Computed values

r2SCAN predicts that a (0 1 0)-oriented Nb1 O6 Ru1 Sr2 surface (space group P2_1/c) has an E_surf of 1.38 J/m^2.

r2SCAN gives a (0 1 -1)-oriented Fe3 In2 Mn4 surface (space group P-1) an E_surf of 1.37 J/m^2.